- InSe$_3$Y (#160): vdW-DF volume 31.5 Å³/atom
- Cr$_8$Hf$_2$TaTi (#115): PBEsol elastic constant C33 320.1 GPa, elastic constant C44 90.22 GPa, Poisson's ratio (Hill average) 0.332, longitudinal speed of sound in a polycrystal 5.745 km/s, transverse speed of sound in a polycrystal 2.881 km/s, elastic Debye temperature 401.5 K
- AlCo$_4$Mn$_2$Sn (#166): optPBE-vdW formation energy -0.21 eV/atom
- F$_{10}$In$_2$SnZr (#12): LMBJ (remark: doubtful) hole mass (harmonic mean over directions) 1.707 m_e
- AuBa$_2$O$_6$Y (#123), P4/mmm-type order, 33% pairs of dissimilar atoms: PBEsol density of states within about 0.4 eV of the Fermi level 0.734 states/eV per atom, energy relative to the Fm-3m order 172.4 meV/atom
- CaO$_8$Rb$_2$Se$_2$ (#166), at the lattice parameters of Rb$_2$PbSe$_2$O$_8$: PBEsol elastic constant C33 54.43 GPa, elastic constant C44 14.17 GPa, Poisson's ratio (Hill average) 0.293, longitudinal speed of sound in a polycrystal 3.588 km/s, transverse speed of sound in a polycrystal 1.940 km/s, elastic Debye temperature 254.7 K
- Hf3S3Se2Te (P3m1): MS1 density of states within about 0.2 eV of the Fermi level 0.180 states/eV per atom
- Al$_2$In$_2$STe$_3$ (#156), +2% equibiaxial strain in (0001), other strain components zero: rev-vdW-DF2 energy relative to the unstrained cell 5.954 meV/atom, mean in-plane stress, positive in tension 1.479 GPa